Calculated properties

r2SCAN run on TiNbGaC (P-6m2), neutral C interstitial, 32-atom cell finished: largest displacement of a host atom = 0.153 Å
r2SCAN run on LaNi6Ge4 (P-6m2, hexagonal), Zn atom occupying a Ge lattice site (9-fold site), 1 out of 12 finished: energy of substitution = 0.85 eV
PBEsol+DMFT run on Co2NiAgAl4 (C2/m, monoclinic) finished: largest screened d-shell local moment in the paramagnetic phase = 0.222 μB, max. d-shell μ_inst = 1.333 μB
r2SCAN run on YAl, (001)-oriented film, around 11 angstroms thick, outermost aluminum swapped out for gallium finished: WF = 3.31 eV
r2SCAN run on ordered PbS0.25Se0.5Te0.25 (R3m, rhombohedral), (11-20) slab, thickness t = 10.8 Å finished: ionization potential (IP) = 4.75 eV
r2SCAN run on Al5P2As3 (Imm2) finished: E_form = -0.67 eV atom⁻¹
r²SCAN+D3(BJ) run on LaTi3O7 (P21/m, monoclinic), S atom occupying an O lattice site (site 5 of 7), 1 out of 28 finished: energy of substitution = 3.78 eV
HSEsol run on RbIn4I5, (100)-oriented film, t_film ≈ 11 Å, surface ∥ parent {310}_cubic finished: calculated band gap = 2.41 eV
r2SCAN run on LaZnF5 (C2/c, monoclinic), neutral F vacancy (site 1 of 3), 28-atom supercell, referenced to the pure elements finished: ΔE_f = 6.16 eV
PBEsol run on TiCuNi4 (R3m, rhombohedral) finished: v_L (polycrystal) = 6.318 km/s, transverse wave speed c_T in a polycrystalline solid = 3.390 km/s, θ_D from elastic constants = 499.4 K
N12 run on Sc3RhCo2Ge3 (Amm2, orthorhombic), (010) slab, thickness t = 22.1 Å finished: WF = 3.30 eV
PBEsol run on Ta3Mo (Fm-3m, cubic) finished: density of states within about 0.4 eV of the Fermi energy = 1.071 states/eV per atom
r2SCAN run on Ca4Bi6O13 (Pm, monoclinic), K atom occupying a Ca lattice site, 1 out of 8 finished: energy of substitution = 4.62 eV
HSE06 run on AgInTe2 (I-42d), Sc substituting for In, 1 in 8 (remark: doubtful: it includes the strain energy of another functional's geometry) finished: energy of substitution = -1.64 eV
r²SCAN+rVV10 run on Y2NiF8 (C2/m), (110) surface, 11.0 Å film finished: ionization potential (IP) = 5.41 eV
SevenNet-0 (machine-learned potential) run on Pt3Cu4 (I4/mmm), (001) surface, 12.1 Å film finished: surface energy per unit area = 1.56 J m-2
r²SCAN+SOC run on Y3Pt (Pnma), (100) surface, 3.5 Å film (remark: doubtful: it includes the strain energy of another functional's geometry) finished: surface energy per unit area = 1.22 J m-2
LDA run on Ti3Al7 (C2/m, monoclinic) (remark: doubtful: it includes the strain energy of another functional's geometry) finished: E_form = -0.44 eV atom⁻¹
LDA run on Ba2AgSi (R3m, rhombohedral), (11-20) slab, thickness t = 9.1 Å finished: WF = 1.87 eV
HSE06@PBE run on CsAg2BrCl2 (Cmcm) finished: calculated band gap = 3.47 eV
r2SCAN run on Ca2Pt3InAl4 (P-4m2, tetragonal), neutral Ca interstitial, 30-site supercell finished: density of states within about 0.4 eV of the Fermi energy = 0.429 states/eV per atom
r²SCAN+SOC run on Zr5C4N (Immm, orthorhombic), (010) slab, thickness t = 9.3 Å finished: WF = 3.42 eV
r2SCAN run on Pt5Ge (C2/m, monoclinic), neutral Pt vacancy (next to 1 Ge and 11 Pt), 36-site supercell finished: mean outward relaxation of the nearest neighbours around the defect = -0.061 Å, largest displacement of a host atom = 0.107 Å
r2SCAN run on BeCdSe2 (Pna21, orthorhombic), (100) slab, thickness t = 6.7 Å finished: ionization potential (IP) = 6.18 eV
PBEsol run on ordered In0.5Al0.5S (C2/m, monoclinic) finished: density of states within about 0.2 eV of the Fermi energy = 0.060 states/eV per atom, VRH shear modulus G = 17.77 GPa, E_VRH = 44.00 GPa, polycrystalline Poisson's ratio ν (Hill average) = 0.238, v_L (polycrystal) = 3.861 km/s, transverse wave speed c_T in a polycrystalline solid = 2.264 km/s
r2SCAN run on Au2Cu3Al2 (C2/m) finished: lattice constant a = 8.902 Å, cell length b = 3.513 Å, lattice constant c = 6.339 Å, density = 10.75 g/cm3, ⟨d_NN⟩ = 2.580 Å, interaxial angle β in the conventional cell = 95.71 deg
HSE06 run on SrPdGe3 (I4mm), neutral Sr vacancy, 25-atom cell, from the pure elements (remark: doubtful: it includes the strain energy of another functional's geometry) finished: ΔE_f = 3.52 eV
rev-vdW-DF2 run on NbW3S5Se3 (P3m1, trigonal), neutral Nb antisite on the W site (site 3 of 3), 36-site supercell finished: density of states within about 0.4 eV of the Fermi energy = 0.322 states/eV per atom
r2SCAN run on Sc2Ni2BiSb (R3m, rhombohedral) finished: lattice constant a = 4.346 Å, lattice constant c = 21.33 Å
PBEsol run on Ba2Au3Ga4Ge (P-4m2, tetragonal) finished: density of states within about 0.4 eV of the Fermi energy = 0.492 states/eV per atom
LDA run on Mn2Zr2CGe2 (I4/mmm, tetragonal), (100) slab, thickness t = 9.5 Å (remark: doubtful) finished: WF = 4.01 eV
HSE06 run on Cd2SeTe (I-42d) finished: lattice constant a = 6.352 Å, lattice constant c = 12.70 Å, density = 5.591 g/cm3, ⟨d_NN⟩ = 2.714 Å, average distance d_avg from Se to the 4 nearest atoms = 2.675 Å